HfN in Fm-3m, Sn on N's site, rich limits set by the pure elements or spontaneous vacancies, ignoring other compounds; optB86b-vdW on r2SCAN geometries (remark: not checked against measurements); dissolution energy of Sn from bulk Sn (Hf-rich) 7.31 eV; dissolution energy of Sn from bulk Sn (N-rich) 8.97 eV
NiSi2 in Fm-3m, chromium-for-silicon substitution (Cr_Si); RPBE on r2SCAN geometries (remark: not checked against measurements); solution energy of Cr relative to bulk Cr and bulk Si 0.36 eV
Mo2N in I4_1/amd, chromium interstitial defect (Cr_i); optB86b-vdW on r2SCAN geometries (remark: not checked against measurements; the host's order may not be its lowest; the perfect host can distort, which makes this less sure); solution energy of Cr relative to bulk Cr 4.40 eV
IrSi in Pnma, interstitial Mo; RPBE on r2SCAN geometries (remark: not checked against measurements); solution energy of Mo relative to bulk Mo 2.82 eV
WN in Pm-3m, S bound to the W vacancy, S next to 3 W and 3 N, host N displaced off the lattice sites, including the vacancy's formation, S taken from S2 gas, removed W referred to the pure element; PBEsol on rescaled r2SCAN geometries (remark: not checked against measurements); heat of solution without zero-point correction 2.89 eV; zero-point-corrected dissolution energy (zero-point term from r²SCAN) 2.93 eV
an extra Li atom in amorphous Ni55W45, relaxed from the largest voids, mean over sites; RPBE on r2SCAN geometries (remark: not checked against measurements; a learned potential made the glass); solution energy relative to bulk Li 0.75 eV
non-crystalline HfAl2O5, one N2 molecule, at one cell's lowest site, centred 0.73 Å from the nearest atom of the undisturbed glass, closest contact N to Hf 2.30 Å; r2SCAN+rVV10 (remark: not checked against measurements; a learned potential made the glass; bonds of the glass change; for the intact gas, which may also react with the glass; counted from a lower form of the glass); E_sol (vs. free gas, < 0 if bound) 1.74 eV; vibrational zero-point contribution to the solution energy E_sol 0.08 eV
borosilicate glass with an atomic ratio B:Si = 4:15 (modeled as Si30B8O72), one NH3 molecule, at one cell's lowest site, centred 2.08 Å from the nearest atom of the undisturbed glass, closest contact N to B 1.64 Å; r2SCAN+rVV10 (remark: not checked against measurements; the glass is a bond-switching model); E_sol (vs. free gas, < 0 if bound) -1.24 eV; vibrational zero-point contribution to the solution energy E_sol 0.18 eV
an extra Mo atom in amorphous Zr2Al2O7, charge +4, Fermi level at mid-gap, mean over cells' lowest sites; r²SCAN (remark: not checked against measurements; a learned potential made the glass); solution energy relative to bulk Mo 0.87 eV
Al3Sc in Pm-3m, rhenium-for-scandium substitution (Re_Sc); r²SCAN (remark: not checked against measurements); solution energy of Re relative to bulk Re and bulk Sc 2.56 eV
TaB2 in P6/mmm, Cd on B's site; PBEsol on r2SCAN geometries (remark: not checked against measurements); solution energy of Cd relative to bulk Cd and bulk B 6.68 eV
TiAlN2 in I41/amd, interstitial C, most stable site, C taken from CH4 with release of H2; r2SCAN+rVV10 on rescaled r2SCAN geometries (remark: not checked against measurements); heat of solution without zero-point correction 5.99 eV; zero-point-corrected dissolution energy (zero-point term from r²SCAN) 5.48 eV